Q: What does r²SCAN give for gamma-erbium(III) hydride?
A: The average volume per atom is 9.1 Å3/atom.

Task: estimate the r2SCAN+rVV10 result for Zr3I2Br4 (P3m1).
Answer: electron mass m* in the basal (ab) plane 0.65 mₑ and electron effective mass along the c axis 0.82 mₑ

Q: What does r2SCAN+rVV10 give for Th2NaCs3Se6 (C2/m)?
A: The calculated bandgap energy is 2.80 eV.

Task: estimate the r²SCAN result for Zn2Au4CaSr (R-3m).
Answer: perceptual lightness L* 85, CIELAB a* 2, CIE 1976 b* coordinate 5 and C* (CIELAB color) 5

Q: What does r2SCAN shifted to the HSE06 gap give for CuNaS2 (Pnnm)?
A: The photon energy at which the direct absorption coefficient reaches 10 μm⁻¹ is 2.05 eV and the ideal solar cell efficiency for a 0.5 μm thick absorber with direct absorption only is 15.1 %.

Task: estimate the HSE result for Cs2PbPuO6 (C2/m).
Answer: calculated minimum direct band gap 1.69 eV

Q: What does r²SCAN give for PuCr2Na3S6 (C2/m)?
A: The abs(m_spin) on Cr (SOC) is 2.89 μB, the abs(m_spin) on Pu (SOC) is 4.46 μB and the total spin magnetic moment with spin-orbit coupling is 10.85 μB per formula unit.

Task: estimate the r²SCAN result for CaHfTeO6 (P-31c).
Answer: average volume per atom 13.6 Å3/atom